P diffusion in bulk hcp Ru / DFT-PBEsol (remark: the same calculation in r2SCAN missed its lab check) / P–V pair migration energy (Ru sites) 1.42 eV / migration barrier of the P interstitial or interstitialcy 1.12 eV